Calculated properties

La4SnBi2 (space group I-42d)
functional: GGA-PBEsol
ΔH$_f$: -0.90 eV/atom

orthorhombic Ba$_3$Al$_2$P$_4$ (space group Pnma)
functional: r2SCAN meta-GGA
ΔH$_f$: -1.19 eV/atom

orthorhombic CuInSnS$_4$ (space group Imma)
functional: r2SCAN meta-GGA
ΔH$_f$: -0.59 eV/atom

cubic CaCu$_4$In (space group F-43m)
functional: GGA-PBEsol
ΔH$_f$: -0.18 eV/atom

Nd3GaO6 (space group Cmc21)
functional: r2SCAN meta-GGA
ΔH$_f$: -3.29 eV/atom

monoclinic AgAl$_3$As$_2$Te$_2$ (space group C2)
functional: r2SCAN+rVV10
ΔH$_f$: -0.42 eV/atom

rhombohedral NbMo$_4$ (space group R-3m)
functional: r2SCAN meta-GGA
ΔH$_f$: -0.07 eV/atom

monoclinic CuMn$_2$O$_5$ (space group C2/c)
functional: r2SCAN+U
ΔH$_f$: -1.50 eV/atom

triclinic Mg$_2$Ga$_2$Se$_2$S$_3$ (space group P1)
functional: r2SCAN meta-GGA
ΔH$_f$: -1.12 eV/atom

wolframite-type MnMoO$_4$ (space group P2/c)
functional: r2SCAN+U
ΔH$_f$: -2.07 eV/atom
measured: MnMoO4 (C2/m): formation enthalpy = -284.8 kcal/mol (298 K, solution calorimetry)

trigonal SrGe$_4$O$_9$ (space group P321)
functional: r2SCAN meta-GGA
ΔH$_f$: -2.08 eV/atom

SrLa2Te3 (space group C2/m)
functional: r2SCAN+rVV10
ΔH$_f$: -1.87 eV/atom

orthorhombic BaPd$_2$Sn (space group Pmmn)
functional: GGA-PBEsol
ΔH$_f$: -0.71 eV/atom

orthorhombic BaCdF$_4$ (space group Cmc2$_1$)
functional: r2SCAN+rVV10
ΔH$_f$: -3.34 eV/atom

β-pyrochlore RbOs$_2$O$_6$
functional: r2SCAN meta-GGA
ΔH$_f$: -1.34 eV/atom

triclinic Cu$_2$ZnGeTe$_2$S$_2$ (space group P1)
functional: HSE06 hybrid DFT
ΔH$_f$: -0.41 eV/atom

tetragonal CuAl$_3$As$_2$Se$_2$ (space group P-4m2)
functional: r2SCAN+rVV10
ΔH$_f$: -0.66 eV/atom

tetragonal La$_2$ZnAs$_4$ (space group I-4m2)
functional: r2SCAN meta-GGA
ΔH$_f$: -1.08 eV/atom

hexagonal LuTiB$_4$ (space group P6/mmm)
functional: r2SCAN meta-GGA
ΔH$_f$: -0.93 eV/atom

orthorhombic Sc$_3$PdGa$_3$ (space group Cmcm)
functional: r2SCAN meta-GGA
ΔH$_f$: -0.71 eV/atom

La4P3Se (space group Cmmm)
functional: r2SCAN+rVV10
ΔH$_f$: -1.99 eV/atom

cubic Ta$_3$Re (space group Fm-3m)
functional: r2SCAN meta-GGA
ΔH$_f$: -0.25 eV/atom

rhombohedral ZnAl$_4$As$_4$Se (space group R3m)
functional: r2SCAN+rVV10
ΔH$_f$: -0.65 eV/atom

monoclinic Pr$_3$SbO$_3$ (space group C2/m)
functional: r2SCAN+rVV10
ΔH$_f$: -2.97 eV/atom

orthorhombic BaSrMgP$_2$ (space group Cmc2$_1$)
functional: r2SCAN+rVV10
ΔH$_f$: -1.25 eV/atom

tetragonal Hf$_2$Ni$_2$Rh$_4$B (space group I4/mmm)
functional: r2SCAN meta-GGA
ΔH$_f$: -0.82 eV/atom

monoclinic Ca$_2$AlPN$_4$ (space group P2$_1$/m)
functional: HSE06 hybrid DFT
ΔH$_f$: -1.18 eV/atom

rhombohedral Bi$_2$As$_2$S$_3$ (space group R-3m)
functional: optB86b-vdW
ΔH$_f$: -0.25 eV/atom

tetragonal K$_5$CuI$_4$ (space group I4/mmm)
functional: r2SCAN+rVV10
ΔH$_f$: -1.20 eV/atom

monoclinic Ti$_2$VO$_4$ (space group C2/m)
functional: r2SCAN+U
ΔH$_f$: -2.84 eV/atom

orthorhombic RbScF$_4$ (space group Pmmn)
functional: r2SCAN+rVV10
ΔH$_f$: -3.92 eV/atom

CaAl2Si2 (space group P-3m1)
functional: r2SCAN meta-GGA
ΔH$_f$: -0.36 eV/atom